Cu2Ga2MgSc (P-3m1, No. 164) was studied in DFT-r2SCAN (remark: metallic, and in good metals electrons carry most of the heat), where its bulk/shear modulus ratio equals 1.64, its longitudinal sound velocity equals 5.12 km s⁻¹, its speed of sound (transverse waves) equals 2.97 km s⁻¹, its average sound speed v_avg equals 3.29 km s⁻¹, its θD equals 389 K and its minimum phonon thermal conductivity equals 0.97 W m⁻¹ K⁻¹.
Within r2SCAN+rVV10, In2S4Te (I4/m, No. 87) is found to have a bulk/shear modulus ratio of 1.46, a longitudinal sound velocity of 3.37 km s⁻¹, a speed of sound (transverse waves) of 2.02 km s⁻¹, an average sound speed v_avg of 2.23 km s⁻¹, a θD of 226 K and a minimum phonon thermal conductivity of 0.48 W m⁻¹ K⁻¹.
Within DFT-r2SCAN, B2N4Sr3 (Pm-3m, No. 221) is found to have a bulk/shear modulus ratio of 2.06, a longitudinal sound velocity of 5.78 km s⁻¹, a speed of sound (transverse waves) of 3.14 km s⁻¹, an average sound speed v_avg of 3.50 km s⁻¹, a θD of 410 K and a minimum phonon thermal conductivity of 1.0 W m⁻¹ K⁻¹.
Within DFT-r2SCAN, AuNb3Pd (I4mm, No. 107) (remark: metallic, and in good metals electrons carry most of the heat) is found to have a bulk/shear modulus ratio of 3.05, a longitudinal sound velocity of 4.91 km s⁻¹, a speed of sound (transverse waves) of 2.34 km s⁻¹, an average sound speed v_avg of 2.64 km s⁻¹, a θD of 304 K and a minimum phonon thermal conductivity of 0.80 W m⁻¹ K⁻¹.
Within DFT-r2SCAN, Mg5PRh6 (Immm, No. 71) (remark: metallic, and in good metals electrons carry most of the heat) is found to have a bulk/shear modulus ratio of 1.88, a longitudinal sound velocity of 5.64 km s⁻¹, a speed of sound (transverse waves) of 3.15 km s⁻¹, an average sound speed v_avg of 3.50 km s⁻¹, a θD of 431 K and a minimum phonon thermal conductivity of 1.1 W m⁻¹ K⁻¹.
Within r2SCAN+rVV10, Ge2La6Se3Te (C2/m, No. 12) (remark: metallic, and in good metals electrons carry most of the heat) is found to have a bulk/shear modulus ratio of 1.76, a longitudinal sound velocity of 4.32 km s⁻¹, a speed of sound (transverse waves) of 2.45 km s⁻¹, an average sound speed v_avg of 2.73 km s⁻¹, a θD of 261 K and a minimum phonon thermal conductivity of 0.53 W m⁻¹ K⁻¹.
La3SSe2 (P-3m1, No. 164) was studied in r2SCAN+rVV10 (remark: metallic, and in good metals electrons carry most of the heat), where its bulk/shear modulus ratio equals 2.15, its longitudinal sound velocity equals 4.56 km s⁻¹, its speed of sound (transverse waves) equals 2.44 km s⁻¹, its average sound speed v_avg equals 2.73 km s⁻¹, its θD equals 271 K and its minimum phonon thermal conductivity equals 0.58 W m⁻¹ K⁻¹.
Within DFT-r2SCAN, CuGa6Sr (P4/mmm, No. 123) (remark: metallic, and in good metals electrons carry most of the heat) is found to have a bulk/shear modulus ratio of 1.98, a longitudinal sound velocity of 4.27 km s⁻¹, a speed of sound (transverse waves) of 2.35 km s⁻¹, an average sound speed v_avg of 2.62 km s⁻¹, a θD of 292 K and a minimum phonon thermal conductivity of 0.70 W m⁻¹ K⁻¹.
Within DFT-r2SCAN, Mn2VAl (P4/mmm) (remark: metallic, and in good metals electrons carry most of the heat) is found to have a bulk/shear modulus ratio of 1.26, a longitudinal sound velocity of 6.30 km s⁻¹, a speed of sound (transverse waves) of 3.91 km s⁻¹, an average sound speed v_avg of 4.31 km s⁻¹, a θD of 534 K and a minimum phonon thermal conductivity of 1.4 W m⁻¹ K⁻¹.
Within DFT-r2SCAN, F7Pb2Rh (P2_1/c, No. 14) is found to have a bulk/shear modulus ratio of 3.07, a longitudinal sound velocity of 3.36 km s⁻¹, a speed of sound (transverse waves) of 1.60 km s⁻¹, an average sound speed v_avg of 1.80 km s⁻¹, a θD of 220 K and a minimum phonon thermal conductivity of 0.61 W m⁻¹ K⁻¹.
Pr4Si3S12 (R3c) was studied in DFT-r2SCAN, where its bulk/shear modulus ratio equals 2.88, its longitudinal sound velocity equals 4.65 km s⁻¹, its speed of sound (transverse waves) equals 2.27 km s⁻¹, its average sound speed v_avg equals 2.55 km s⁻¹, its θD equals 268 K and its minimum phonon thermal conductivity equals 0.64 W m⁻¹ K⁻¹.
Within DFT-r2SCAN, Ga2ScY2 (P4/mbm, No. 127) (remark: metallic, and in good metals electrons carry most of the heat) is found to have a bulk/shear modulus ratio of 1.39, a longitudinal sound velocity of 5.28 km s⁻¹, a speed of sound (transverse waves) of 3.20 km s⁻¹, an average sound speed v_avg of 3.54 km s⁻¹, a θD of 366 K and a minimum phonon thermal conductivity of 0.79 W m⁻¹ K⁻¹.
F6Mn2Na4O7P2 (P2/c, No. 13) was studied in r2SCAN+U, where its bulk/shear modulus ratio equals 2.38, its longitudinal sound velocity equals 5.14 km s⁻¹, its speed of sound (transverse waves) equals 2.67 km s⁻¹, its average sound speed v_avg equals 2.99 km s⁻¹, its θD equals 387 K and its minimum phonon thermal conductivity equals 1.1 W m⁻¹ K⁻¹.
F11OV4 (P1, No. 1) was studied in r2SCAN+U, where its bulk/shear modulus ratio equals 0.73, its longitudinal sound velocity equals 4.83 km s⁻¹, its speed of sound (transverse waves) equals 3.36 km s⁻¹, its average sound speed v_avg equals 3.66 km s⁻¹, its θD equals 469 K and its minimum phonon thermal conductivity equals 1.2 W m⁻¹ K⁻¹.
Within DFT-r2SCAN, MgPd5Y4 (P4/mmm, No. 123) (remark: metallic, and in good metals electrons carry most of the heat) is found to have a bulk/shear modulus ratio of 2.63, a longitudinal sound velocity of 4.43 km s⁻¹, a speed of sound (transverse waves) of 2.23 km s⁻¹, an average sound speed v_avg of 2.50 km s⁻¹, a θD of 272 K and a minimum phonon thermal conductivity of 0.66 W m⁻¹ K⁻¹.
Ba4Mn3O12Zr (R-3m, No. 166) was studied in r2SCAN+U, where its bulk/shear modulus ratio equals 2.00, its longitudinal sound velocity equals 6.01 km s⁻¹, its speed of sound (transverse waves) equals 3.29 km s⁻¹, its average sound speed v_avg equals 3.67 km s⁻¹, its θD equals 460 K and its minimum phonon thermal conductivity equals 1.2 W m⁻¹ K⁻¹.
Mg2SnGeN4 (Pmn21) was studied in DFT-r2SCAN, where its bulk/shear modulus ratio equals 1.90, its longitudinal sound velocity equals 7.22 km s⁻¹, its speed of sound (transverse waves) equals 4.01 km s⁻¹, its average sound speed v_avg equals 4.47 km s⁻¹, its θD equals 570 K and its minimum phonon thermal conductivity equals 1.6 W m⁻¹ K⁻¹.
CaPtY (Pnma, No. 62) was studied in DFT-r2SCAN (remark: metallic, and in good metals electrons carry most of the heat), where its bulk/shear modulus ratio equals 3.47, its longitudinal sound velocity equals 3.49 km s⁻¹, its speed of sound (transverse waves) equals 1.59 km s⁻¹, its average sound speed v_avg equals 1.79 km s⁻¹, its θD equals 180 K and its minimum phonon thermal conductivity equals 0.42 W m⁻¹ K⁻¹.
Within r2SCAN+U, V5O12 (P1) is found to have a bulk/shear modulus ratio of 1.69, a longitudinal sound velocity of 6.27 km s⁻¹, a speed of sound (transverse waves) of 3.61 km s⁻¹, an average sound speed v_avg of 4.01 km s⁻¹, a θD of 537 K and a minimum phonon thermal conductivity of 1.5 W m⁻¹ K⁻¹.
CoNi4W (C2/m, No. 12) was studied in DFT-r2SCAN (remark: metallic, and in good metals electrons carry most of the heat), where its bulk/shear modulus ratio equals 2.38, its longitudinal sound velocity equals 5.75 km s⁻¹, its speed of sound (transverse waves) equals 2.99 km s⁻¹, its average sound speed v_avg equals 3.34 km s⁻¹, its θD equals 443 K and its minimum phonon thermal conductivity equals 1.3 W m⁻¹ K⁻¹.
Within DFT-r2SCAN, AlPd2Zn6 (C2/m, No. 12) (remark: metallic, and in good metals electrons carry most of the heat) is found to have a bulk/shear modulus ratio of 3.04, a longitudinal sound velocity of 4.38 km s⁻¹, a speed of sound (transverse waves) of 2.10 km s⁻¹, an average sound speed v_avg of 2.36 km s⁻¹, a θD of 288 K and a minimum phonon thermal conductivity of 0.80 W m⁻¹ K⁻¹.
Within DFT-r2SCAN, Ca2MgSbO6 (P21/c) is found to have a bulk/shear modulus ratio of 2.29, a longitudinal sound velocity of 6.87 km s⁻¹, a speed of sound (transverse waves) of 3.61 km s⁻¹, an average sound speed v_avg of 4.04 km s⁻¹, a θD of 526 K and a minimum phonon thermal conductivity of 1.5 W m⁻¹ K⁻¹.
Within DFT-r2SCAN, C3OS3Sc8 (R-3m, No. 166) (remark: metallic, and in good metals electrons carry most of the heat) is found to have a bulk/shear modulus ratio of 1.35, a longitudinal sound velocity of 8.30 km s⁻¹, a speed of sound (transverse waves) of 5.06 km s⁻¹, an average sound speed v_avg of 5.59 km s⁻¹, a θD of 668 K and a minimum phonon thermal conductivity of 1.6 W m⁻¹ K⁻¹.
Within DFT-r2SCAN, Ni4Pt (I4/m, No. 87) (remark: metallic, and in good metals electrons carry most of the heat) is found to have a bulk/shear modulus ratio of 2.37, a longitudinal sound velocity of 5.33 km s⁻¹, a speed of sound (transverse waves) of 2.77 km s⁻¹, an average sound speed v_avg of 3.10 km s⁻¹, a θD of 408 K and a minimum phonon thermal conductivity of 1.2 W m⁻¹ K⁻¹.
Within DFT-r2SCAN, BaPd2GaAl (P4/nmm) (remark: metallic, and in good metals electrons carry most of the heat) is found to have a bulk/shear modulus ratio of 4.04, a longitudinal sound velocity of 3.31 km s⁻¹, a speed of sound (transverse waves) of 1.43 km s⁻¹, an average sound speed v_avg of 1.61 km s⁻¹, a θD of 173 K and a minimum phonon thermal conductivity of 0.44 W m⁻¹ K⁻¹.
Y2CuAl3 (P63/mmc) was studied in DFT-r2SCAN (remark: metallic, and in good metals electrons carry most of the heat), where its bulk/shear modulus ratio equals 1.41, its longitudinal sound velocity equals 6.01 km s⁻¹, its speed of sound (transverse waves) equals 3.62 km s⁻¹, its average sound speed v_avg equals 4.01 km s⁻¹, its θD equals 445 K and its minimum phonon thermal conductivity equals 1.0 W m⁻¹ K⁻¹.
C8H24F6N7NiP (P-1) was studied in r2SCAN+rVV10, where its bulk/shear modulus ratio equals 1.70, its longitudinal sound velocity equals 4.09 km s⁻¹, its speed of sound (transverse waves) equals 2.35 km s⁻¹, its average sound speed v_avg equals 2.61 km s⁻¹, its θD equals 387 K and its minimum phonon thermal conductivity equals 1.2 W m⁻¹ K⁻¹.
Within DFT-r2SCAN, GaLa2Rh2 (C2/c, No. 15) (remark: metallic, and in good metals electrons carry most of the heat) is found to have a bulk/shear modulus ratio of 4.89, a longitudinal sound velocity of 3.71 km s⁻¹, a speed of sound (transverse waves) of 1.49 km s⁻¹, an average sound speed v_avg of 1.68 km s⁻¹, a θD of 179 K and a minimum phonon thermal conductivity of 0.47 W m⁻¹ K⁻¹.
AlInPd5 (P4/mmm, No. 123) was studied in DFT-r2SCAN (remark: metallic, and in good metals electrons carry most of the heat), where its bulk/shear modulus ratio equals 3.39, its longitudinal sound velocity equals 4.59 km s⁻¹, its speed of sound (transverse waves) equals 2.11 km s⁻¹, its average sound speed v_avg equals 2.38 km s⁻¹, its θD equals 281 K and its minimum phonon thermal conductivity equals 0.77 W m⁻¹ K⁻¹.
MgNa4Se6Si2 (C2, No. 5) was studied in DFT-r2SCAN, where its bulk/shear modulus ratio equals 1.50, its longitudinal sound velocity equals 4.12 km s⁻¹, its speed of sound (transverse waves) equals 2.45 km s⁻¹, its average sound speed v_avg equals 2.71 km s⁻¹, its θD equals 281 K and its minimum phonon thermal conductivity equals 0.61 W m⁻¹ K⁻¹.
NiS3Se4Y8 (R-3m, No. 166) was studied in DFT-r2SCAN (remark: metallic, and in good metals electrons carry most of the heat), where its bulk/shear modulus ratio equals 1.64, its longitudinal sound velocity equals 5.17 km s⁻¹, its speed of sound (transverse waves) equals 3.00 km s⁻¹, its average sound speed v_avg equals 3.33 km s⁻¹, its θD equals 349 K and its minimum phonon thermal conductivity equals 0.77 W m⁻¹ K⁻¹.
PRh2Sr8 (C2/m, No. 12) was studied in DFT-r2SCAN (remark: metallic, and in good metals electrons carry most of the heat), where its bulk/shear modulus ratio equals 2.22, its longitudinal sound velocity equals 3.25 km s⁻¹, its speed of sound (transverse waves) equals 1.73 km s⁻¹, its average sound speed v_avg equals 1.93 km s⁻¹, its θD equals 168 K and its minimum phonon thermal conductivity equals 0.32 W m⁻¹ K⁻¹.